First-principles data

TaWMo₂Ge₄Si₄ [Imm2] / PET-MAD-S 1.6 (machine-learned potential) / enthalpy of mixing ΔH_mix from the Amm2 end members WMoGe₂Si₂ and TaMoGe₂Si₂ 1.866 meV atom⁻¹